Simulation summary

Q: What does r²SCAN+rVV10 give for Y/W-codoped Hf0.5Zr0.5O2 in the antipolar Pbca phase, 12.5 cation% Y and 6.25 cation% W (no applied stress, one SQS realization with cell contents Hf13Zr13Y4W2O64)?
A: The effective coordination number of W is 6.1, the mean bond length of W is 1.961 Å, the effective coordination number of O is 3.3 and the mean bond length of O is 2.129 Å.